formula	space group	system	theory	O vacancy formation energy with RPA correction [eV]
tetragonal Ti2GeO6	P4_2/mnm, #136	neutral vacancy on the O sublattice (V_O)	r2SCAN with the RPA's correction	4.45
CaIrO3-type MgGeO3	-	neutral vacancy on the O sublattice (V_O)	r2SCAN with the RPA's correction	5.05
trigonal RhTc2O6	P-31m, #162	neutral vacancy on the O sublattice (V_O)	r2SCAN with the RPA's correction	3.51